Computed values

Formula & Space group & System & Functional & Remark & Result & experiment \\
\hline
BST 50/50 & Amm2 & -0.5% biaxial strain in the (010) plane & rev-vdW-DF2 & - & hole mass (harmonic mean over directions) 1.160 m_e & - \\
Li7Ge2 & Cmmm & - & AM05 & - & volume 15.1 Å³ per atom & - \\
Al3Ga2InN6 & Cm & - & DFT (PBE) & - & lattice constant a 11.86 Å; lattice constant b 3.224 Å; lattice constant c 7.695 Å; density 4.900 g/cm³; mean distance to the nearest neighbour 1.932 Å; β of the conventional cell 105.1 ° & - \\
ReSr2LiO6 & P4/mmm & P4/mmm order with 67% unlike pairs & DFT (PBEsol) & - & calculated band gap 0.21 eV & - \\
BiSbSeTe2 & - & sheet, +1.5% biaxial strain in its plane & r2SCAN+D3(BJ) & - & energy relative to the unstrained cell 3.202 meV/atom; mean in-plane stress, positive in tension 1.201 N/m & - \\
PdCoFeMn & Amm2 & - & DFT (PBE) & - & density of states within about 0.2 eV of the Fermi level 0.870 states/eV per atom; spin polarisation near the Fermi level -60.60 %; largest spin moment on one atom 3.476 μB & - \\
27R-SiC & R3m & -1% uniaxial strain along [1-100] & DFT (PBEsol) & - & hole mass (harmonic mean over directions) 0.690 m_e; energy relative to the unstrained cell 1.536 meV/atom; uniaxial stress, positive in tension -4.705 GPa & unstrained SiC (α, hexagonal, P63mc): hole mass 1 m_e \\
kesterite-type copper zinc tin sulfide & - & -0.8% uniaxial strain along [001] & DFT (PBE) & - & energy relative to the unstrained cell 0.240 meV/atom; uniaxial stress, positive in tension -0.408 GPa & - \\
Mn4LiO8 & R-3m & - & DFT-LDA & - & net magnetic moment 0.85 μB per atom & - \\
AlGaCo & F-43m & - & r2SCAN meta-GGA & without LO-TO splitting & highest zone-center phonon frequency 298 cm⁻¹ & - \\
TaHf & P4/mmm & - & TPSS & - & volume 19.9 Å³ per atom & - \\
rock-salt LuS & Fm-3m & -1% biaxial strain in the (110) plane & DFT (PBEsol) & - & energy relative to the unstrained cell 2.172 meV/atom; mean in-plane stress, positive in tension -1.921 GPa & - \\
Zn2CdMgO4 & P3m1 & - & DFT (PBEsol) & - & calculated smallest direct gap 0.380 eV & - \\
stannic oxide & P42/nmc & at 2 GPa & DFT (PBE) & doubtful & calculated band gap 0.92 eV & SnO2 (rutile, P42/mnm) at ambient pressure: band gap 3.7 eV \\
TaZrLi & P63/mmc & - & LDA+U & - & density of states within about 0.2 eV of the Fermi level 1.436 states/eV per atom & - \\
Fe3Co2Ni7 & P-4m2 & - & r2SCAN meta-GGA & - & net magnetic moment 1.41 μB per atom & - \\